Simulation summary

Compound  Space group  Theory  Energy of formation [eV per atom]
Au2Ta  P6/mmm, hexagonal  HSE06  -0.03